First-principles data

Q: What does r²SCAN give for Sc4TiIn3 (I4/mmm)?
A: The PDOS(E_F) of scandium 3d orbitals per eV per atom of Sc is 0.74, the PDOS(E_F) of titanium 3d orbitals per eV per atom of Ti is 0.31, the PDOS(E_F) of indium 5s orbitals per eV per atom of In is 0.009 and the PDOS(E_F) of indium 5p orbitals per eV per atom of In is 0.17.

Task: estimate the r²SCAN result for Ca5Al9 (No. 166).
Answer: PDOS(E_F) of calcium 3d orbitals per eV per atom of Ca 0.42 and PDOS(E_F) of aluminum 3p orbitals per eV per atom of Al 0.37

Task: estimate the r2SCAN+rVV10 result for La3PSe2 (Immm).
Answer: PDOS(E_F) of lanthanum 5d orbitals per eV per atom of La 0.63, PDOS(E_F) of lanthanum 4f orbitals per eV per atom of La 0.12, PDOS(E_F) of phosphorus 3p orbitals per eV per atom of P 0.064 and PDOS(E_F) of selenium 4p orbitals per eV per atom of Se 0.053

Task: estimate the r2SCAN+rVV10 result for Fr2TlAgI6 (No. 225).
Answer: PDOS(E_F) of thallium 6s orbitals per eV per atom of Tl 0.12, PDOS(E_F) of thallium 6p orbitals per eV per atom of Tl 0.042, PDOS(E_F) of silver 4d orbitals per eV per atom of Ag 0.39 and PDOS(E_F) of iodine 5p orbitals per eV per atom of I 0.36

Q: What does r²SCAN give for Sc6Sn2ON (No. 225)?
A: The PDOS(E_F) of scandium 3d orbitals per eV per atom of Sc is 1.04, the PDOS(E_F) of tin 5s orbitals per eV per atom of Sn is 0.015, the PDOS(E_F) of tin 5p orbitals per eV per atom of Sn is 0.17, the PDOS(E_F) of oxygen 2p orbitals per eV per atom of O is 0.073 and the PDOS(E_F) of nitrogen 2p orbitals per eV per atom of N is 0.088.

Task: estimate the r²SCAN result for TaMo2Si6 (C222).
Answer: PDOS(E_F) of tantalum 5d orbitals per eV per atom of Ta 0.50, PDOS(E_F) of molybdenum 4d orbitals per eV per atom of Mo 0.63 and PDOS(E_F) of silicon 3p orbitals per eV per atom of Si 0.048

Q: What does r²SCAN give for dhcp Al?
A: The PDOS(E_F) of aluminum 3p orbitals per eV per atom of Al is 0.24.

Task: estimate the r2SCAN+rVV10 result for La2PtP (No. 166).
Answer: PDOS(E_F) of lanthanum 5d orbitals per eV per atom of La 0.94, PDOS(E_F) of lanthanum 4f orbitals per eV per atom of La 0.091, PDOS(E_F) of platinum 5d orbitals per eV per atom of Pt 0.11 and PDOS(E_F) of phosphorus 3p orbitals per eV per atom of P 0.20

Q: What does r2SCAN+rVV10 give for Na4Ce3PaSe8 (R-3m)?
A: The PDOS(E_F) of cerium 5d orbitals per eV per atom of Ce is 0.47, the PDOS(E_F) of cerium 4f orbitals per eV per atom of Ce is 0.97, the PDOS(E_F) of protactinium 6d orbitals per eV per atom of Pa is 0.52, the PDOS(E_F) of protactinium 5f orbitals per eV per atom of Pa is 2.13 and the PDOS(E_F) of selenium 4p orbitals per eV per atom of Se is 0.033.

Q: What does r²SCAN give for Zr5In2C3 (No. 166)?
A: The PDOS(E_F) of zirconium 4d orbitals per eV per atom of Zr is 0.37, the PDOS(E_F) of indium 5s orbitals per eV per atom of In is 0.033, the PDOS(E_F) of indium 5p orbitals per eV per atom of In is 0.15 and the PDOS(E_F) of carbon 2p orbitals per eV per atom of C is 0.040.

Task: estimate the r²SCAN result for Cu2HfIn (No. 225).
Answer: PDOS(E_F) of copper 3d orbitals per eV per atom of Cu 0.072, PDOS(E_F) of hafnium 5d orbitals per eV per atom of Hf 0.67, PDOS(E_F) of indium 5s orbitals per eV per atom of In 0.010 and PDOS(E_F) of indium 5p orbitals per eV per atom of In 0.17

Task: estimate the r²SCAN result for Sr2AuAl7 (No. 99).
Answer: PDOS(E_F) of strontium 4d orbitals per eV per atom of Sr 0.27, PDOS(E_F) of gold 5d orbitals per eV per atom of Au 0.061 and PDOS(E_F) of aluminum 3p orbitals per eV per atom of Al 0.23